DFT results

At the r²SCAN level, Cs2HfCl4Br2 (space group C2/m) ((100) plane strained biaxially by +1%) shows a theoretical minimum direct band gap of 4.196 eV.
According to LDA, ZnIn2GeN4 (space group I-42m) has a theoretical minimum direct band gap of 0.465 eV.